First-principles data

Si, Y at an interstitial site, charge 0, spin 3/2, about Td symmetry, nucleus: Si with 4 Si at 2.30 to 2.50 Å and 1 Y at 2.57 Å, 2.57 Å from the atom with the most spin, mean of 4 alike by HSE06 (remark: the ground state is unsure; probably depends on the cell's size; the isotropic part lacks core polarization) → smallest-magnitude principal value of the ²⁹Si hyperfine tensor -24.4 MHz, median-magnitude eigenvalue of A(²⁹Si) -24.4 MHz, ²⁹Si principal hyperfine coupling constant of largest magnitude -27.8 MHz
beta-Si3N4 (space group P63/m, No. 176), complex formed by N-site C and Si-site C, charge 0, spin 1/2, on the N site with 3 Si at a mean 1.73 Å, about Cs symmetry, nucleus: Si with 4 N at 1.72 to 1.77 Å, 4.03 Å from the atom with the most spin, mean of 2 alike by HSE06 (remark: the isotropic part lacks core polarization) → smallest-magnitude principal value of the ²⁹Si hyperfine tensor -3.24 MHz, median-magnitude eigenvalue of A(²⁹Si) -3.37 MHz, ²⁹Si principal hyperfine coupling constant of largest magnitude -5.25 MHz
alpha-quartz SiO2 (space group P3221), B on Si's site next to C on Si's site, charge 0, spin 1/2, about C1 symmetry, nucleus: Si with 4 O at 1.61 to 1.62 Å, 4.08 Å from the atom with the most spin by HSE06 (remark: the isotropic part lacks core polarization) → smallest-magnitude principal value of the ²⁹Si hyperfine tensor -2.92 MHz, median-magnitude eigenvalue of A(²⁹Si) -3.00 MHz, ²⁹Si principal hyperfine coupling constant of largest magnitude -5.04 MHz
4H-SiC (space group P63mc), Ti on Si's site, 4H polytype, charge -1, spin 1/2, on the quasi-cubic site of Si, about C1 symmetry, nucleus: Si with 4 C at 1.84 to 1.90 Å, 3.18 Å from the atom with the most spin, the lower in isotropic coupling's size of 2 such by HSE06 (remark: not fully relaxed; sensitive to the k-mesh; the isotropic part lacks core polarization) → smallest-magnitude principal value of the ²⁹Si hyperfine tensor -25.2 MHz, median-magnitude eigenvalue of A(²⁹Si) -25.5 MHz, ²⁹Si principal hyperfine coupling constant of largest magnitude -28.5 MHz